Computed values

When C2O2N2Br2 [P212121] is calculated with r²SCAN+rVV10, the K0 is 11 GPa.
We ran r²SCAN+rVV10 on the scandium hafnium nitride Sc3Hf4N8 [C2/m] and found that its K0 is 225 GPa.
When Mg2Rh5SiB2 [P4/mbm] is calculated with DFT (r2SCAN), the K0 is 219 GPa.
When intermetallic Ni4Ir [I4/m] is calculated with DFT (r2SCAN), the K0 is 239 GPa.
We ran DFT (r2SCAN) on intermetallic HoMgCu [P-62m] and found that its K0 is 66 GPa.
When intermetallic Ni3ZnGa3 [Ia-3d] is calculated with DFT (r2SCAN), the K0 is 152 GPa.
When intermetallic La9Co2Sn3 [P-3m1] is calculated with DFT (r2SCAN), the K0 is 42 GPa.
When the zinc zirconium oxide Zn2Zr3O8 [P63mc] is calculated with DFT (r2SCAN), the K0 is 139 GPa.
We ran r²SCAN+rVV10 on TlScZrSe5 [Cmcm] and found that its K0 is 41 GPa.
When the yttrium magnesium germanide Y7Mg3Ge8 [P21] is calculated with DFT (r2SCAN), the K0 is 76 GPa.
We ran DFT (r2SCAN) on the barium holmium silver telluride BaHoAgTe3 [Cmcm] and found that its K0 is 38 GPa.
We ran DFT (r2SCAN) on Cs12Pb11GaBr24Cl12 [P1] and found that its K0 is 17 GPa.
When Ni2SiTe2 [P63/mmc] is calculated with r²SCAN+rVV10, the K0 is 40 GPa.
We ran DFT (r2SCAN) on intermetallic Pt8Ag [P-31m] and found that its K0 is 250 GPa.
We ran DFT (r2SCAN) on the lithium manganese tantalum oxide Li7MnTa8O24 [C2/m] and found that its K0 is 127 GPa.
We ran r²SCAN+rVV10 on Ni3GeTe2 [P63/mmc] and found that its K0 is 59 GPa.
We ran r²SCAN+rVV10 on Mg9Si5 [P63/m] and found that its K0 is 63 GPa.
We ran DFT (r2SCAN) on A15 Nb3Bi and found that its K0 is 168 GPa.
When the barium calcium silicide BaCaSi [Pnma] is calculated with r²SCAN+rVV10, the K0 is 34 GPa.
When AgCuIn2Te2S2 [C2] is calculated with r²SCAN+rVV10, the K0 is 57 GPa.
We ran DFT (r2SCAN) on Ca7NbSi2N9 [P21/m] and found that its K0 is 108 GPa.
We ran DFT (r2SCAN) on potassium metastannate [Pnma] and found that its K0 is 52 GPa.
We ran r²SCAN+rVV10 on lutetium tritelluride [Cmcm] and found that its K0 is 48 GPa.
We ran DFT (r2SCAN) on the lithium titanium nitride LiTi7N8 [Pmmm] and found that its K0 is 271 GPa.